{"compound": "tetragonal Ti5Au2Al", "space_group": "I4/mmm, #139", "system": "(100) facet, film thickness 6.0 Å", "method": "HSE", "remark": "doubtful: it includes the strain energy of another functional's geometry", "surface energy γ [J/m²]": 1.8}
{"compound": "WRu2Zn", "space_group": "Fm-3m", "system": "(110) surface, 4.3 Å film", "method": "PET-OMat-S (machine-learned potential)", "surface energy γ [J/m²]": 2.2}
{"compound": "PbPo", "space_group": "Fm-3m", "system": "(110) surface, 7.0 Å film", "method": "r²SCAN", "surface energy γ [J/m²]": 0.5}
{"compound": "tetragonal Pd2CuAl", "space_group": "I4/mmm, #139", "system": "(100) facet, film thickness 6.0 Å", "method": "MS0", "remark": "doubtful: it includes the strain energy of another functional's geometry", "surface energy γ [J/m²]": 1.8}
{"compound": "orthorhombic Sc3GeTe2", "space_group": "Fddd, #70", "system": "(001) facet, film thickness 12.0 Å", "method": "SevenNet-l3i5 (machine-learned potential)", "surface energy γ [J/m²]": 1.1}
{"compound": "tetragonal ordered In0.5Ga0.5As0.5Sb0.5", "space_group": "P4mm, #99", "system": "(110) facet, film thickness 13.4 Å", "method": "DFT-LDA", "surface energy γ [J/m²]": 0.3}
{"compound": "orthorhombic SrCuSn2", "space_group": "Cmcm, #63", "system": "(001) facet, film thickness 6.8 Å", "method": "r²SCAN", "surface energy γ [J/m²]": 0.8}
{"compound": "tetragonal ordered W1.5Mo0.5Cr", "space_group": "P4/mmm, #123", "system": "(101) facet, film thickness 11.6 Å", "method": "HSEsol", "remark": "doubtful: it includes the strain energy of another functional's geometry", "surface energy γ [J/m²]": 4.2}